GGA-PBEsol gives the (11-20) surface of AgBiAsI (R3m) (12.5 Å film) (remark: doubtful: it includes the strain energy of another functional's geometry) a specific surface energy of 0.21 J m-2.
PET-OMat-S+D3(BJ) (machine-learned potential) predicts that lithium magnesium nitride (LiMgN) (P4₂/mmc, tetragonal) has an average volume per atom of 10.1 A^3/atom.